formula	symmetry	case	theory	result
ordered ZnS0.2Te0.05Se0.75	P1	-	DFT-LDA	calculated largest energy gap near the Fermi level 1.068 eV; calculated occupied-unoccupied gap 1.068 eV
Cd2Th	P6/mmm	In substituting for Cd, doped with 4.17% indium	DFT (PBEsol)	density of states within about 0.4 eV of the Fermi energy 0.694 states/eV per atom
Ta3Ti5C4	R3m	Sc substituting for Ti (site 1 of 3), 1 out of 20	r²SCAN+SOC	density of states within about 0.4 eV of the Fermi energy 0.580 states/eV per atom
zinc indium selenide	P-42m	Cl substituting for Se, 1 out of 16	r2SCAN meta-GGA	cell length a 5.878 angstrom; c-axis length 5.645 angstrom; average bond length at the dopant site (3 nearest neighbors) 2.653 angstrom; relative variation of the volume per atom 1.649 %